Computed values

We ran PBEsol on ScWFe (Imma) and found that its lattice constant a is 5.190 Å, its lattice constant b is 5.219 Å, its lattice constant c is 6.868 Å, its density is 10.16 g/cm³, its mean distance to the nearest neighbour is 2.623 Å and its mean distance from Sc to its 16 nearest neighbours is 3.018 Å.
When orthorhombic GeS (Pnma) is calculated with LDA, the theoretical band gap is 1.01 eV. In the lab, GeS (Pnma) shows a band gap of 1.65 eV (orthorhombic, direct).
We ran PBEsol on VPdPt (Pmmn) (2 + 2 superlattice) and found that its elastic Debye temperature is 390.9 K.
When LaAlSe2 (Pm) is calculated with r²SCAN, the volume is 24.9 Å³/atom.
We ran HSE06 on Ba2CoGe (R3m) and found that its density of states within about 0.4 eV of the Fermi level is 0.891 states/eV per atom.
We ran LDA on Rh2AlGa (P-3m1) (3 + 3 superlattice) and found that its theoretical band gap is 0.00 eV.
We ran WC on Ti6AlSn (P-3m1) (2 + 2 superlattice) and found that its density of states within about 0.4 eV of the Fermi level is 1.121 states/eV per atom.
When HgAsP (R3m) is calculated with HSE06 (remark: doubtful), the theoretical band gap is 0.46 eV.
When inverse Heusler Mn2CoSi is calculated with PBEsol, the net magnetic moment is 0.75 μB/atom.
We ran WC on W3Pb (Pm-3n) and found that its reflectance at 589 nm is 56.77 %, its refractive index at 589 nm is 4.639, its extinction coefficient at 589 nm is 3.335, its refractive index at 193 nm is 2.173 and its extinction coefficient at 193 nm is 2.567.
When SnGeS2 (Pmc21) (1 + 1 superlattice) is calculated with r²SCAN+rVV10, the mean distance from Ge to its 3 nearest neighbours is 2.437 Å.
When BaSrO2 (P-3m1) (2 + 2 superlattice) is calculated with rigid-ion Morse (force field), the volume is 18.9 Å³/atom.